Within SevenNet-l3i5+D3(BJ) (machine-learned potential), Fe2P-type barium chloride (-1% [112̄0] uniaxial strain) is found to have a lowest optical-branch frequency at the BZ center (negative for an imaginary mode) of 37.43 cm⁻¹.
CuAlCr₄S₈ [F4̄3m] was studied in DFT (PBEsol) (remark: doubtful: it includes the strain energy of another functional's geometry), where its ΔE_f equals -0.75 eV per atom.
Within CHGNet 0.3.0 (machine-learned potential), chalcopyrite ZnGeAs2 [I-42d] (-1% uniaxial strain along [001]) is found to have an energy relative to the unstrained structure of 0.140 meV atom⁻¹ and an axial stress under uniaxial loading (tensile positive) of -0.164 GPa.
2H-silver cobalt oxide [P6₃/mmc] ((0001) plane strained biaxially by +1.5%) was studied in DFT (r2SCAN), where its lowest optical-branch frequency at the BZ center (negative for an imaginary mode) equals 39.16 cm⁻¹.
NaScNb₂O₆ [P4/mmm] was studied in DFT (PBE), where its cell volume per atom equals 12.6 Å³/atom.
Within DFT (PBE), a sheet of MoSSe (+1% in-plane biaxial strain) is found to have an energy relative to the unstrained structure of 2.476 meV atom⁻¹ and an avg. in-plane σ_2D (tension > 0) of 1.428 N/m.
Within PBE+D3(BJ), ScTaCl8 [P2] (remark: doubtful) is found to have a hole effective mass (harmonic mean over directions) of 2.238 mₑ.
Within MACE-MPA-0 (machine-learned potential), Co4GeSn [P-6m2] (remark: without LO-TO splitting) is found to have a highest Γ-point phonon frequency of 290 cm⁻¹.